Computed values

| formula | space group | case | method | remark | surface energy [J/m²] |
|---|---|---|---|---|---|
| Al₂V₃SiO₈(100) surface | No. 38 | - | r2SCAN+U | may be polar | 2.01 |
| Th14Hf7TiO44 | P1 | (110) surface | r²SCAN | - | 1.49 |
| VCo₃Pd₂(101̄3) surface | No. 189 | - | r²SCAN | - | 2.01 |
| K₆OSe₂(101) surface | No. 64 | - | r²SCAN | - | 0.27 |
| copper(I) hexafluoroarsenate (CuAsF₆) | No. 148 | (202̄5) surface | r²SCAN | perhaps lowered by a distortion | 0.22 |
| NaSrNbVO6 | I4122 | (100) surface | r²SCAN | - | 0.95 |
| Cs6Ba2CaI12 | R-3 | (3-1-21) surface | r²SCAN | - | 0.14 |
| K₂MgH₄(001) surface | No. 139 | - | r²SCAN | - | 0.14 |